Simulation summary

At the PBE0-D3(BJ) level, gaseous [Ga(NCO)3]2 shows a shortest Ga-N distance (centre to ligand) of 1.808 Å, a longest Ga-N distance (centre to ligand) of 1.987 Å, an intrinsic atomic orbital charge on the central Ga of 1.17 e, a Bader charge on the central Ga of 1.89 e and a distance between the two central atoms of 2.979 Å.
At the PBE0-D3(BJ) level, gaseous Ga(acnac)3 (acnac: 4-methylamino-3-penten-2-onato) shows a shortest Ga-N distance (centre to ligand) of 2.035 Å, a longest Ga-N distance (centre to ligand) of 2.049 Å, a shortest Ga-O distance (centre to ligand) of 1.971 Å, a longest Ga-O distance (centre to ligand) of 1.994 Å, an intrinsic atomic orbital charge on the central Ga of 1.02 e and a Bader charge on the central Ga of 1.97 e.
According to r²SCAN, GaN [P6_3mc] (wurtzite-type, uniaxial tensile stress ∥ [2-1-10] added to a fixed isotropic tension of 2 GPa, cell otherwise relaxed, stress and strain taken from the prestressed state) has a shortest Ga-N distance (among the unstrained crystal's neighbours, at the highest stress) of 1.94 Å and a longest Ga-N distance (among the unstrained crystal's neighbours, at the highest stress) of 2.18 Å.
According to PBE0-D3(BJ), gaseous Ga(triaz) (triaz: 1,3-diisopropyltriazenido) has a shortest Ga-N distance (centre to ligand) of 2.150 Å, a longest Ga-N distance (centre to ligand) of 2.157 Å, an intrinsic atomic orbital charge on the central Ga of 0.26 e and a Bader charge on the central Ga of 0.66 e.
According to PBE0-D3(BJ), gaseous Ga(Me-amd)3 (Me-amd: N,N'-dimethylacetamidinato) has a shortest Ga-N distance (centre to ligand) of 2.058 Å, a longest Ga-N distance (centre to ligand) of 2.061 Å, an intrinsic atomic orbital charge on the central Ga of 0.94 e and a Bader charge on the central Ga of 1.86 e.